Within Tersoff (force field), ordered Ge₀.₈₇₅Si₀.₁₂₅ (Cm, no. 8) (sheared by +6.75% between the [100] and [010] axes) is found to have a total energy per atom referenced to zero strain of 15.44 meV atom⁻¹ and a σ_shear of 3.225 GPa.
Within WC, AlSiP (P3m1, no. 156) (under uniaxial strain of -3% in the [0001] direction) is found to have a total energy per atom referenced to zero strain of 9.165 meV atom⁻¹ and a stress along the uniaxial loading direction (positive for tension) of -4.687 GPa.
Within PET-MAD-S 1.6 (machine-learned potential), wurtsalt ZrZnN₂ (under biaxial strain of -1.5% in the (0001) plane) is found to have a total energy per atom referenced to zero strain of 8.101 meV atom⁻¹ and a mean biaxial stress (tension positive) of -7.223 GPa.
Within r2SCAN, AuLaSO₂ (P2₁, no. 4) (-3.6% equibiaxial strain in (001), other strain components zero) is found to have a total energy per atom referenced to zero strain of 20.53 meV atom⁻¹ and a mean biaxial stress (tension positive) of -4.821 GPa.
B₃As₂Sb (Imm2, no. 44) (+3% [010] uniaxial strain, lateral dimensions fixed) was studied in r2SCAN, where its total energy per atom referenced to zero strain equals 11.81 meV atom⁻¹ and its stress along the uniaxial loading direction (positive for tension) equals 8.140 GPa.
ordered Sn₀.₂₅Si₀.₇₅ (Pmmn, no. 59) (under biaxial strain of -0.75% in the (010) plane) was studied in PET-OMat-S (machine-learned potential), where its total energy per atom referenced to zero strain equals 1.300 meV atom⁻¹ and its mean biaxial stress (tension positive) equals -1.167 GPa.
Ag₃AsSe₄ (P-43m, no. 215) (-2.4% equibiaxial strain in (111), other strain components zero) was studied in HSE06, where its total energy per atom referenced to zero strain equals 10.23 meV atom⁻¹ and its mean biaxial stress (tension positive) equals -2.706 GPa.
Within GFN1-xTB (tight binding), wurtzite GaP (P6₃mc, no. 186) (under uniaxial strain of -0.8% in the [11-20] direction) is found to have a total energy per atom referenced to zero strain of 0.484 meV atom⁻¹ and a stress along the uniaxial loading direction (positive for tension) of -0.867 GPa.
Within optPBE-vdW, ZnCd2C3N6 (C2/m) (+1% biaxial strain in the (010) plane) is found to have a total energy per atom referenced to zero strain of 1.504 meV atom⁻¹ and a mean biaxial stress (tension positive) of 1.971 GPa.
gamma-InSe (+2.4% equibiaxial strain in (0001), other strain components zero) was studied in LDA, where its total energy per atom referenced to zero strain equals 9.245 meV atom⁻¹ and its mean biaxial stress (tension positive) equals 2.077 GPa.
CuAu-ordered CuInS2 (P-4m2) (+3% biaxial strain in the (100) plane) was studied in PBEsol, where its total energy per atom referenced to zero strain equals 14.75 meV atom⁻¹ and its mean biaxial stress (tension positive) equals 3.734 GPa.
Ag4TiTe4 (I-42m) (-3% biaxial strain in the (110) plane) was studied in PBEsol, where its total energy per atom referenced to zero strain equals 12.97 meV atom⁻¹ and its mean biaxial stress (tension positive) equals -2.557 GPa.
Within MACE-MPA-0 (machine-learned potential), D022 VAl3 (I4/mmm) (+1% biaxial strain in the (110) plane) is found to have a total energy per atom referenced to zero strain of 2.826 meV atom⁻¹ and a mean biaxial stress (tension positive) of 3.130 GPa.
Within CHGNet 0.3.0 (machine-learned potential), Heusler InCu₂Sc (Fm-3m, no. 225) (under biaxial strain of +2% in the (001) plane) is found to have a total energy per atom referenced to zero strain of 0.789 meV atom⁻¹ and a mean biaxial stress (tension positive) of 0.488 GPa.
Ag₂Ba₂S₂Se (C2/m, no. 12) (under biaxial strain of -1.5% in the (001) plane) was studied in LDA, where its total energy per atom referenced to zero strain equals 4.161 meV atom⁻¹ and its mean biaxial stress (tension positive) equals -1.690 GPa.
Within r2SCAN, Li₂RbCs₃P₂ (Pm, no. 6) (under uniaxial strain of +1.5% in the [100] direction) is found to have a total energy per atom referenced to zero strain of 0.195 meV atom⁻¹ and a stress along the uniaxial loading direction (positive for tension) of 0.110 GPa.